| crystal | symmetry | method | result |
|---|---|---|---|
| LaBiAl2O6 | P4/mmm | RPBE | m$_e$* 0.42 m_0 |
| AlTaNbMo$_3$ | Cmm2, No. 35 | PET-OMat-S (machine-learned potential) | B$_0$ 196 GPa |